DFT-LDA run on indium(III) phosphide, -1.5% biaxial strain parallel to (001) finished: min. optical phonon freq. at Γ (imag. as negative) = 310.7 1/cm
DFT-LDA run on InSnTe₂ (P4/mmm), +0.5% biaxial strain parallel to (001) finished: min. optical phonon freq. at Γ (imag. as negative) = 33.52 1/cm
DFT (PBEsol) run on layered hexagonal aluminum nitride (remark: doubtful) finished: min. optical phonon freq. at Γ (imag. as negative) = 254.4 1/cm
MACE-MPA-0 (machine-learned potential) run on theta-CuGa2 (P4/mmm), -1.5% biaxial strain in the (001) plane finished: min. optical phonon freq. at Γ (imag. as negative) = 72.10 1/cm
DFT (PBEsol) run on ordered Al₀.₇₅In₀.₂₅Sb₀.₅As₀.₅ (Pmm2) finished: min. optical phonon freq. at Γ (imag. as negative) = 45.41 1/cm
PBE+D3 run on HgZn2Se3 (Immm) finished: min. optical phonon freq. at Γ (imag. as negative) = -62.08 1/cm
MACE-MPA-0+D3(BJ) (machine-learned potential) run on ZnGa6SiN8 (Pm) finished: min. optical phonon freq. at Γ (imag. as negative) = 100.0 1/cm
DFT (PBEsol) run on ordered Al₀.₅Ga₀.₅N (P3m1) finished: min. optical phonon freq. at Γ (imag. as negative) = 181.3 1/cm
PET-MAD-S 1.6+D3(BJ) (machine-learned potential) run on InGaAlAs3 (P3m1) finished: min. optical phonon freq. at Γ (imag. as negative) = 47.74 1/cm
DFT-LDA run on L12 CuNi₃, at a pressure of 8 GPa finished: min. optical phonon freq. at Γ (imag. as negative) = 228.0 1/cm
DFT (PBEsol) run on LiSbTe₂ (R3̄m) finished: min. optical phonon freq. at Γ (imag. as negative) = 68.22 1/cm
MACE-MPA-0+D3(BJ) (machine-learned potential) run on HfSSe (P3m1) finished: min. optical phonon freq. at Γ (imag. as negative) = 127.4 1/cm